First-principles data

GGA-PBEsol run on Sn3Ge6C in R3m finished: E_form = 0.41 eV atom⁻¹
HSE06 run on SrPd2SnP in I4mm (remark: doubtful: it includes the strain energy of another functional's geometry) finished: E_form = -0.86 eV atom⁻¹
HSE06 run on KNi2S2 in I4/mmm (remark: doubtful: it relaxed to a cell whose proportions differ from the given one's by over 8%) finished: E_form = -0.59 eV atom⁻¹
PET-OMAD-S (machine-learned potential) run on Ca2GaTe4 in P2_1/m finished: E_form = -0.95 eV atom⁻¹